Calculated properties

We ran PET-MAD, on structures that it relaxed and DFT didn't on the (10-10) surface of Sc2AsS [P63/mmc] (remark: on (10−10), with the saddle 0.31 eV below the gas) and found that its NH3 dissociation barrier starting from the gas-phase molecule, with energies and relaxed structures from a machine-learned interatomic potential is 0.00 eV.
When the (110) surface of Co9Se6S2 [Fm-3m] is calculated with PET-MAD, on structures that it relaxed and DFT didn't (remark: on (110), N next to Co, H to S), the NH3 dissociation barrier starting from the gas-phase molecule, with energies and relaxed structures from a machine-learned interatomic potential is 1.06 eV, the energy barrier for NH3(ads) dissociation from a machine learning force field (MLFF), with structures optimised by the same model is 2.20 eV, the NH3 dissociation TS energy from a machine-learning potential on structures it optimized is 1.06 eV and the MLIP energy of adjacent coadsorbed NH3 fragments (MLIP-relaxed structures) is 0.77 eV.
We ran PET-MAD, on structures that it relaxed and DFT didn't on TbZr2Te4 (101) [C2/m] (remark: on (101), N next to Zr, H to Te and Zr) and found that its NH3 dissociation barrier starting from the gas-phase molecule, with energies and relaxed structures from a machine-learned interatomic potential is 1.05 eV, its energy barrier for NH3(ads) dissociation from a machine learning force field (MLFF), with structures optimised by the same model is 2.15 eV and its NH3 dissociation TS energy from a machine-learning potential on structures it optimized is 1.05 eV.